(110)-oriented CsCl-type ruthenium monosilicide surface (space group No. 221), d_slab = 10.3 Å; DFT (PBEsol); surface energy γ 1.9 J m-2
(010)-oriented TaNb2CN2 surface (space group No. 44), d_slab = 4.4 Å; PET-OMat-S (machine-learned potential); surface energy γ 1.1 J m-2
(111)-oriented K2PtCl6-type rubidium hexachlorotellurate surface, d_slab = 6.1 Å; DFT (LDA) (remark: doubtful: it includes the strain energy of another functional's geometry); surface energy γ 0.1 J m-2
(100)-oriented IrPtGeSi surface (space group No. 31), d_slab = 10.8 Å; optB86b-vdW (remark: doubtful: it includes the strain energy of another functional's geometry); surface energy γ 2.0 J m-2
(100)-oriented TiW2 surface (space group No. 12), d_slab = 15.7 Å; PET-MAD-S 1.6 (machine-learned potential); surface energy γ 3.3 J m-2
(11-20)-oriented CoNiSi4 surface (space group No. 166), d_slab = 9.4 Å; DFT (r2SCAN) (remark: doubtful: it includes the strain energy of another functional's geometry); surface energy γ 1.8 J m-2
(101)-oriented Ba3Sc2O6 surface (space group No. 139), d_slab = 8.1 Å; SevenNet-l3i5 (machine-learned potential); surface energy γ 0.6 J m-2
NaCrSe2 (space group R-3m), (11-20) surface, 7.4 Å film; DFT (LDA) (remark: doubtful: it includes the strain energy of another functional's geometry); surface energy γ 0.9 J m-2
(0001)-oriented α-quartz germanium dioxide surface, d_slab = 7.7 Å; PBE+D3(BJ); surface energy γ 1.1 J m-2
(100)-oriented Al3PAs2 surface (space group No. 119), d_slab = 6.0 Å; PET-OMAD-S (machine-learned potential); surface energy γ 0.9 J m-2
(100)-oriented Ga3As2Sb surface (space group No. 44), d_slab = 8.2 Å; DFT (PBEsol); surface energy γ 0.6 J m-2
TaNbAl6 (space group C2/m), (010) surface, 7.7 Å film; DFT (r2SCAN); surface energy γ 2.2 J m-2
(110)-oriented RhPd surface (space group No. 123), d_slab = 9.6 Å; DFT (PBE) (remark: doubtful: it includes the strain energy of another functional's geometry); surface energy γ 2.0 J m-2
(11-20)-oriented Al3P2As surface (space group No. 156), d_slab = 3.9 Å; PBE+D3 (remark: doubtful: it includes the strain energy of another functional's geometry); surface energy γ 0.9 J m-2
(001)-oriented niobium disulfide surface (space group No. 141), d_slab = 9.5 Å; RPBE (remark: doubtful: it includes the strain energy of another functional's geometry); surface energy γ 0.2 J m-2
(10-10)-oriented YIn2N3 surface (space group No. 164), d_slab = 8.9 Å; PET-MAD-S 1.6 (machine-learned potential); surface energy γ 2.6 J m-2